| compound | symmetry | case | functional | remark | result |
|---|---|---|---|---|---|
| K$_3$F$_2$Br | Immm | S$_\text{Br}$, 1 in 5 | r²SCAN0 | - | calculated gap between the highest occupied and lowest unoccupied levels 3.107 eV; net spin magnetisation per cell 1 Bohr magnetons; largest atomic spin magnetic moment 0.873 Bohr magnetons |
| Pt$_3$Cu$_5$ | Cmmm | Cu$_\text{Pt}^{0}$ (next to 10 Cu and 2 Pt), 32-atom cell, Pt-rich | r2SCAN | - | formation energy E$_f$ 0.51 eV |
| RuRh3 | - | (100) film, about 8 Å thick, with Co for the outermost Ru | PBEsol | - | vacuum work function 5.08 eV |
| Pt9CuZn2 | P4/mmm | Mg substituting for Zn, 1 in 8 | PBEsol | - | density of electronic states g(E) within roughly 0.4 eV on either side of the Fermi level 0.758 states/eV per atom |
| SmAuBi$_2$ | P4/nmm | - | PBEsol | - | magnetic moment 1.43 μB/atom |
| Zr$_3$Ir (100) surface | I-42m | 13.3 Å film | HSE06 | doubtful: it includes the strain energy of another functional's geometry | E$_{surf}$ 2.01 J/m2 |
| In3Ga4As7 | R3 | neutral As-on-In antisite, 28-atom cell | HSE06 | - | calculated largest eigenvalue gap in the neighborhood of the Fermi level 0.504 eV; calculated gap between the highest occupied and lowest unoccupied levels 0.504 eV |
| ordered InP$_{0.25}$As$_{0.5}$Sb$_{0.25}$ | P-42m | Sb$_\text{P}^{0}$, 32-atom cell | r2SCAN | - | calculated gap between the highest occupied and lowest unoccupied levels 0.094 eV |
| CoAg (11-20) surface | P3m1 | 5.4 Å film | HSE06 | doubtful: the cells may be in different spin or electronic states, so their differences needn't come from the stated change | vacuum work function 4.07 eV |
| Mg$_7$In$_2$Ga$_2$ | C2/m | - | WC | - | density of electronic states g(E) within roughly 0.4 eV on either side of the Fermi level 0.350 states/eV per atom |
| SrMgHfPt2 | I-4m2 | (100) surface, 4.3 Å film | r²SCAN+SOC | doubtful: it includes the strain energy of another functional's geometry | E$_{surf}$ 1.19 J/m2 |
| VPt$_2$Si$_3$ | P-4m2 | - | r2SCAN | - | density of electronic states g(E) within roughly 0.4 eV on either side of the Fermi level 0.455 states/eV per atom; spin polarisation near the Fermi level 63.09 %; largest atomic spin magnetic moment 1.059 Bohr magnetons |
| In$_6$GaSn$_2$ (100) surface | C2/m | 6.2 Å film | r2SCAN | - | vacuum work function 4.22 eV |
| RbIO$_2$F$_2$ | Pca2$_1$ | V$_\text{O}^{0}$ (2-fold site), 24-atom cell | PBEsol | - | calculated largest eigenvalue gap in the neighborhood of the Fermi level 2.452 eV; calculated gap between the highest occupied and lowest unoccupied levels 2.452 eV |
| BaY$_2$O$_2$ | I4/mmm | - | SevenNet-0 (machine-learned potential) | doubtful: it relaxed to a cell whose proportions differ from the given one's by over 8% | Voigt–Reuss–Hill shear modulus 11.20 GPa; VRH Young's modulus 30.83 GPa; elastic constant C$_{11}$ 75.86 GPa; elastic constant C$_{12}$ 58.38 GPa; elastic constant C$_{13}$ 30.71 GPa; elastic constant C$_{33}$ 35.84 GPa |
| Ca$_5$AuSi$_2$ | Fmmm | Bi$_\text{Si}$, 1 in 8 | PBEsol | - | lattice parameter along the a axis 10.69 Å; length of lattice vector b 10.71 Å; unit-cell parameter c 14.99 Å; average distance from the impurity site to its closest neighbour 2.697 Å; relative change in mean atomic volume 1.843 % |